Computed values

[DFT-HSE06] an O vacancy with added 2 F near the interface of amorphous La2O3 on amorphous HfO2, 0.5 Å into the amorphous HfO2 from interface 1 (remark: one site in one model): total spin magnetization in charge state 0 = 0.00 Bohr magnetons
[DFT-HSE06] Ga vacancy near the interface of a HfO2 layer on a GaN(0001) substrate, 6.1 Å into the GaN from interface 1, the Ga face, (0001), of GaN against HfO2, at a site bonded to 4 N (remark: one site in one model): total spin magnetization in charge state -3 = 0.00 Bohr magnetons, shortest distance between N atoms on opposite sides of the vacancy, charge state -3 = 3.42 angstrom
[DFT-r2SCAN] interstitial W in amorphous Si2N2O, charge 0, mean over cells (remark: a learned potential made the glass; the guest binds to a flaw of the glass in some cells): M_tot at the migration IS = 2 Bohr magnetons, distance from W to its nearest atom at the start of migration = 1.97 angstrom, glass strain energy at the initial minimum of the migration path = 7.23 eV
[DFT-HSE06] hydrogen interstitial (H_i) in the vicinity of the Si(001)–SiO2 interface (structural model 2), 1.1 Å into the Si from interface 1, bonded to 2 Si at charge +1, bonded to 1 Si at charge -1 (remark: one site in one model): total spin magnetization in charge state 0 = 1 Bohr magnetons, length of the shortest bond formed by the H atom, with Si, charge state 0 = 1.532 angstrom, intrinsic atomic orbital charge, H atom, q = 0 = -0.16 e, largest atomic Hirshfeld spin population, on Si, charge state 0 = 0.38 Bohr magnetons
[DFT-HSE06] N dangling bond back-bonded to two Si with H added, near the interface of Si3N4 with the polar faces of GaN, 3.3 Å into the amorphous Si3N4 from interface 1, the Ga face, (0001), of GaN against Si3N4 (remark: one site in one model): total spin magnetization in charge state 0 = 0.00 Bohr magnetons
[DFT-HSE06] interstitial C near the interface of nitrided SiO2 on 4H-SiC(11-20), 5.3 Å into the amorphous SiO2 from interface 2, bonded to 1 O + 1 Si at charge +2, bonded to 1 O + 2 Si at charge -1 (remark: one site in one model): total spin magnetization in charge state +1 = 1 Bohr magnetons, length of the shortest bond formed by the C atom, with O, charge state +1 = 1.164 angstrom, intrinsic atomic orbital charge, C atom, q = +1 = -0.02 e, largest atomic Hirshfeld spin population, on O, charge state +1 = 0.40 Bohr magnetons
[DFT-HSE06] interstitial hydrogen near the interface between amorphous La2O3 and the underlying amorphous SiO2, 3.5 Å into the amorphous SiO2 from interface 2, bonded to 1 O at charge +1, bonded to 1 Si at charge -1 (remark: one site in one model; its depth differs with its charge): total spin magnetization in charge state -1 = 0.00 Bohr magnetons, length of the shortest bond formed by the H atom, with Si, charge state -1 = 1.472 angstrom, intrinsic atomic orbital charge, H atom, q = -1 = -0.20 e
[DFT-HSE06] As dangling bond (backed by two Ga) with Se in place of the As near the interface of Al2O3 on As-terminated GaAs(001), 0.7 Å into the GaAs from interface 1, the upper As-terminated (001) face of GaAs against Al2O3 (remark: one site in one model): total spin magnetization in charge state +1 = 1 Bohr magnetons, length of the shortest bond formed by the Se atom, with Ga, charge state +1 = 2.419 angstrom, intrinsic atomic orbital charge, Se atom, q = +1 = -0.30 e, largest atomic Hirshfeld spin population, on As, charge state +1 = 0.65 Bohr magnetons
[DFT-HSE06] oxygen vacancy near the HfO2/Ge(001) interface, 5.7 Å into the amorphous HfO2 from interface 1, the upper (001) face of Ge against HfO2, at a site bonded to 3 Hf (remark: one site in one model): total spin magnetization in charge state +2 = 0.00 Bohr magnetons, shortest distance between Hf atoms on opposite sides of the vacancy, charge state +2 = 3.74 angstrom
[DFT-HSE06] an O vacancy near the interface of SiO2 on Si3N4 (model 2), 0.6 Å into the amorphous SiO2 from interface 1, at a site bonded to 2 Si (remark: one site in one model): total spin magnetization in charge state 0 = 0.00 Bohr magnetons, shortest distance between Si atoms on opposite sides of the vacancy, charge state 0 = 2.48 angstrom
[HSE06+D3(BJ)] an S vacancy with added N near the interface of amorphous Al2O3 on monolayer MoS2, 1.5 Å into the monolayer MoS2 from interface 1 (remark: one site in one model): total spin magnetization in charge state +1 = 0.00 Bohr magnetons, length of the shortest bond formed by the N atom, with Mo, charge state +1 = 1.962 angstrom, intrinsic atomic orbital charge, N atom, q = +1 = -0.57 e
[DFT-HSE06] H_i near the Al2SiO5/GaN(0001) interface, 3.3 Å into the amorphous Al2SiO5 from interface 2, the N face, (000-1), of GaN against Al2SiO5, bonded to 1 O at charge +1, bonded to 2 Al at charge -1 (remark: one site in one model): total spin magnetization in charge state -1 = 0.00 Bohr magnetons, length of the shortest bond formed by the H atom, with Al, charge state -1 = 1.624 angstrom, intrinsic atomic orbital charge, H atom, q = -1 = -0.28 e
[DFT-HSE06] C replacing O, plus added H, near the interface of an amorphous HfO2 layer on amorphous InGaZn4O7, 0.2 Å into the amorphous HfO2 from interface 1 (remark: one site in one model; the passivant doesn't stay bonded at the defect): total spin magnetization in charge state +3 = 0.00 Bohr magnetons
[DFT-HSE06] an O vacancy with added Cl near the interface of HfO2 on Si(001), 0.3 Å into the amorphous HfO2 from interface 1, the upper (001) face of Si against HfO2 (remark: one site in one model; the defect moves or rebonds away from this site): total spin magnetization in charge state +1 = 0.00 Bohr magnetons, length of the shortest bond formed by the Cl atom, with Si, charge state +1 = 2.164 angstrom, intrinsic atomic orbital charge, Cl atom, q = +1 = -0.23 e
[DFT-HSE06] OH on As's site in free-standing monolayer arsenene (buckled honeycomb) (remark: such sites, shapes and spins missed their lab check): net spin polarization N_↑ − N_↓ in the +1 charge state = 1 Bohr magnetons, net spin polarization N_↑ − N_↓ in the 0 charge state = 0.0 Bohr magnetons, net spin polarization N_↑ − N_↓ in the -1 charge state = 1 Bohr magnetons
[DFT-HSE06] Ta substituting for W in an isolated 2H-WS2 monolayer biaxially compressed by 2% (remark: such sites, shapes and spins missed their lab check): net spin polarization N_↑ − N_↓ in the 0 charge state = 1 Bohr magnetons, separation between the Ta atom and its closest neighbour, S, for q = 0 = 2.41 angstrom, Bader charge of the Ta atom in charge state 0 = 1.83 e, net spin polarization N_↑ − N_↓ in the -1 charge state = 0.0 Bohr magnetons, separation between the Ta atom and its closest neighbour, S, for q = -1 = 2.42 angstrom, Bader charge of the Ta atom in charge state -1 = 1.81 e
[DFT-HSE06] Si-site B complexed with H in the vicinity of the Si(001)–Si3N4 interface, 3.8 Å into the Si from interface 1 (remark: one site in one model): total spin magnetization in charge state 0 = 0.00 Bohr magnetons
[DFT-HSE06] interstitial oxygen near the interface between amorphous Al2O3 and the underlying amorphous InGaZn4O7, 0.7 Å into the amorphous Al2O3 from interface 1, bonded to 1 Al + 3 Zn at charge +1, bonded to 1 Al + 1 Ga + 1 Zn at charge -2 (remark: one site in one model; the defect moves or rebonds away from this site): total spin magnetization in charge state 0 = 0.00 Bohr magnetons, length of the shortest bond formed by the O atom, with Al, charge state 0 = 1.751 angstrom, intrinsic atomic orbital charge, O atom, q = 0 = -0.98 e
[DFT-HSE06] silicon vacancy near the interface of SiO2 with the (001) surface of relaxed Si0.5Ge0.5, 0.8 Å into the Si0.5Ge0.5 from interface 2, at a site bonded to 1 Ge + 2 O + 1 Si (remark: one site in one model): total spin magnetization in charge state +1 = 1 Bohr magnetons, d_min(O-Si) across the vacancy, q = +1 = 1.64 angstrom, largest atomic Hirshfeld spin population, on Ge, charge state +1 = 0.47 Bohr magnetons
[DFT-HSE06] interstitial H near the interface of Si3N4 on the polar faces of Al0.25Ga0.75N, 2.0 Å into the amorphous Si3N4 from interface 2, the N face, (000-1), of Al0.25Ga0.75N against Si3N4, bonded to 1 N at charge +1, bonded to 1 N at charge -1 (remark: one site in one model; the defect moves or rebonds away from this site; the H stays a proton, with its electrons on the stack's own atoms): total spin magnetization in charge state 0 = 1 Bohr magnetons, length of the shortest bond formed by the H atom, with N, charge state 0 = 1.027 angstrom, intrinsic atomic orbital charge, H atom, q = 0 = 0.31 e, largest atomic Hirshfeld spin population, on Si, charge state 0 = 0.43 Bohr magnetons
[DFT-HSE06] Fe on Ga's site near the interface of amorphous Al2O3 on amorphous InGa3Zn2O8, 0.4 Å into the amorphous InGa3Zn2O8 from interface 1, at a site bonded to 4 O (remark: one site in one model): total spin magnetization in charge state +1 = 4 Bohr magnetons, length of the shortest bond formed by the Fe atom, with O, charge state +1 = 1.701 angstrom, intrinsic atomic orbital charge, Fe atom, q = +1 = 1.74 e, largest atomic Hirshfeld spin population, on Fe, charge state +1 = 3.40 Bohr magnetons
[rev-vdW-DF2 on r²SCAN+rVV10 geometries] one N atom on free-standing graphene with a Stone-Wales defect, at its deepest site (remark: bonds of the sheet break open; new bonds form within the sheet): total spin moment Ms = 1 Bohr magnetons
[DFT-HSE06] complex of one oxygen vacancy and 2 hydrogen atoms near the interface of Si4O5N2 on Si(001), 4.7 Å into the amorphous Si4O5N2 from interface 1 (remark: one site in one model; the passivant doesn't stay bonded at the defect): total spin magnetization in charge state +2 = 0.00 Bohr magnetons
[DFT-HSE06] an O vacancy with added H near the interface of amorphous ZrO2 on amorphous Al2O3, 1.9 Å into the amorphous Al2O3 from interface 1 (remark: one site in one model; the passivant doesn't stay bonded at the defect): total spin magnetization in charge state +3 = 0.00 Bohr magnetons, length of the shortest bond formed by the H atom, with O, charge state +3 = 1.005 angstrom, intrinsic atomic orbital charge, H atom, q = +3 = 0.39 e
[DFT-HSE06] oxygen vacancy near the a-SiO2/β-Ga2O3(-201) interface, 2.9 Å into the β-Ga2O3 from interface 1, at a site bonded to 4 Ga (remark: one site in one model): total spin magnetization in charge state +2 = 0.00 Bohr magnetons, shortest distance between Ga atoms on opposite sides of the vacancy, charge state +2 = 3.33 angstrom
[HSE06+D3(BJ)] near-interface hydrogen interstitial in a-Al2O3/ML-WSe2, 0.4 Å into the monolayer WSe2 from interface 2, bonded to 1 O at charge +1, bonded to 2 Al at charge -1 (remark: one site in one model; its depth differs with its charge): total spin magnetization in charge state +1 = 0.00 Bohr magnetons, length of the shortest bond formed by the H atom, with O, charge state +1 = 0.963 angstrom, intrinsic atomic orbital charge, H atom, q = +1 = 0.42 e
[rev-vdW-DF2 on r²SCAN+rVV10 geometries] one Br atom on free-standing pristine monolayer 1H-WSe2, at the transition state for passing through (remark: bonds of the sheet break open; new bonds form within the sheet): total spin moment Ms = 1 Bohr magnetons, max. antiparallel local moment (PAW sphere, absolute value) = 0.10 Bohr magnetons, maximum atomic magnetic moment, absolute value integrated over the PAW sphere = 0.24 Bohr magnetons
[DFT-HSE06] an O vacancy with added 2 H near the interface of amorphous Al2O3 on β-Ga2O3(-201), 0.7 Å into the amorphous Al2O3 from interface 2 (remark: one site in one model; the passivant doesn't stay bonded at the defect; its depth differs with its charge): total spin magnetization in charge state +4 = 0.00 Bohr magnetons
[r²SCAN+rVV10] one H2S molecule on free-standing graphene with a ten-atom hole (two fused rings) whose 8 rim atoms each carry one H, at the transition state for passing through (remark: a lower path may be missing): total spin moment Ms = 0.00 Bohr magnetons
[DFT-HSE06] V_O near the interfaces of a ZrO2/SiO2 bilayer on Si(001), 4.7 Å into the amorphous ZrO2 from interface 3, the second interface of SiO2 with ZrO2, at a site bonded to 3 Zr (remark: one site in one model): total spin magnetization in charge state +1 = 1 Bohr magnetons, shortest distance between Zr atoms on opposite sides of the vacancy, charge state +1 = 3.77 angstrom, largest atomic Hirshfeld spin population, on Zr, charge state +1 = 0.39 Bohr magnetons
[DFT-HSE06] C on O's site with added H near the interface of amorphous Al2O3 on amorphous In3GaZn2O8, 5.3 Å into the amorphous In3GaZn2O8 from interface 1 (remark: one site in one model; the passivant doesn't stay bonded at the defect; its depth differs with its charge): total spin magnetization in charge state +5 = 0.00 Bohr magnetons
[DFT-HSE06] an Al vacancy near the interface of pseudomorphic Al0.25Ga0.75N on GaN(0001), 4.2 Å into the Al0.25Ga0.75N from interface 1, the Ga face, (0001), of GaN against Al0.25Ga0.75N, at a site bonded to 4 N (remark: one site in one model): total spin magnetization in charge state -1 = 2 Bohr magnetons, shortest distance between N atoms on opposite sides of the vacancy, charge state -1 = 3.43 angstrom, largest atomic Hirshfeld spin population, on N, charge state -1 = 0.74 Bohr magnetons